Computed values

Q: What does GFN1-xTB (tight binding) give for a two-dimensional (2D) nanosheet of WNbS4?
A: The DOS within ~0.2 eV of EF is 0.781 states/eV per atom.